First-principles data

With rVV10, we obtain for GdFClI (R3m) a softest optical mode frequency at q = 0 (negative if unstable) of 76.26 cm^-1. Calculations on ordered In0.8Ga0.2P0.8As0.2 (I-4m2) (pressurized to 0.5 GPa) with r2SCAN yield a softest optical mode frequency at q = 0 (negative if unstable) of 48.89 cm^-1. With r2SCAN, we obtain for Ti2CoGe (F-43m) a softest optical mode frequency at q = 0 (negative if unstable) of 184.7 cm^-1. With PBEsol, we obtain for Nb8Ag (I4/mmm) (-1% biaxial strain parallel to (001)) a softest optical mode frequency at q = 0 (negative if unstable) of 111.2 cm^-1. With EAM (force field), we obtain for MgZrPtAg (F-43m) a softest optical mode frequency at q = 0 (negative if unstable) of 110.1 cm^-1. With MACE-MPA-0 (machine-learned potential), we obtain for MgYZn4 (P6/mmm) a softest optical mode frequency at q = 0 (negative if unstable) of 68.39 cm^-1. Calculations on Ti2Hf5C7 (R3m) with PBEsol yield a softest optical mode frequency at q = 0 (negative if unstable) of 40.72 cm^-1. Calculations on MnCo2Ga3 (P4/mmm) (-2.4% biaxial strain parallel to (110)) with PBEsol yield a softest optical mode frequency at q = 0 (negative if unstable) of 110.5 cm^-1. Calculations on molybdenum triboride (R-3m) (+1.6% biaxial strain parallel to (0001)) with CHGNet 0.3.0 (machine-learned potential) yield a softest optical mode frequency at q = 0 (negative if unstable) of 159.8 cm^-1. Calculations on SrOs2O6 (P-31m) (+0.5% biaxial strain in the (0001) plane) with r2SCAN yield a softest optical mode frequency at q = 0 (negative if unstable) of 101.4 cm^-1. With PBEsol, we obtain for Si (Ia-3) (at 6 GPa) a softest optical mode frequency at q = 0 (negative if unstable) of 125.8 cm^-1. Calculations on TiIr (Cmcm) with MACE-MPA-0 (machine-learned potential) yield a softest optical mode frequency at q = 0 (negative if unstable) of 76.98 cm^-1. With MACE-MPA-0 (machine-learned potential), we obtain for BaAs2 (P21/m) (at the lattice parameters of CaAs2) a softest optical mode frequency at q = 0 (negative if unstable) of 90.47 cm^-1. Calculations on Ga2In2BN5 (Imm2) with HSE06 yield a softest optical mode frequency at q = 0 (negative if unstable) of -285.2 cm^-1. With HISS, we obtain for ilmenite-type LiNbO3 (R-3) a softest optical mode frequency at q = 0 (negative if unstable) of 174.6 cm^-1. With r2SCAN, we obtain for GaAl3N3P (Cm) (-3% biaxial strain parallel to (010)) a softest optical mode frequency at q = 0 (negative if unstable) of 148.3 cm^-1. Calculations on Co4Zn (I4/m) (pressurized to 8 GPa) with r2SCAN yield a softest optical mode frequency at q = 0 (negative if unstable) of 201.9 cm^-1. With r2SCAN, we obtain for ScZrSi2As2 (P4mm) a softest optical mode frequency at q = 0 (negative if unstable) of 75.94 cm^-1. Calculations on ordered Sn0.6Ge0.1Si0.3 (R3m) with GFN1-xTB (tight binding) yield a softest optical mode frequency at q = 0 (negative if unstable) of 19.59 cm^-1. With MACE-MPA-0+D3(BJ) (machine-learned potential), we obtain for inverse perovskite Sr3SnO (+0.8% [001] uniaxial strain) a softest optical mode frequency at q = 0 (negative if unstable) of 77.73 cm^-1. With HSE06+D3(BJ), we obtain for BiAlO3 (R-3) a softest optical mode frequency at q = 0 (negative if unstable) of 113.6 cm^-1. Calculations on WMoRhAl9 (P312) with PBEsol yield a softest optical mode frequency at q = 0 (negative if unstable) of 109.4 cm^-1, a ρ_ph(300 K) in the ab plane of 41.65 micro-ohm cm, a c-axis electron-phonon resistivity at room temperature of 57.81 micro-ohm cm, a dimensionless electron–phonon coupling λ_el-ph of 0.272 and a 300 K electron mean free path of 8.287 nm. With PBEsol, we obtain for BaPt2In2 (I4/mmm) (pressurized to 3 GPa) a softest optical mode frequency at q = 0 (negative if unstable) of 73.98 cm^-1. With r2SCAN, we obtain for Nb2PdC (R-3m) a softest optical mode frequency at q = 0 (negative if unstable) of 78.39 cm^-1.